{"compound": "Rb2Pt3Se4", "space_group": "Fmmm", "method": "LDA", "formation energy [eV per atom]": -0.65}
{"compound": "tetragonal NbPtAl2", "space_group": "P4/mmm", "system": "-1.5% uniaxial strain along [001]", "method": "SevenNet-l3i5 (machine-learned potential)", "remark": "without LO-TO splitting", "maximum zone-center phonon frequency (no LO-TO splitting) [cm-1]": 366}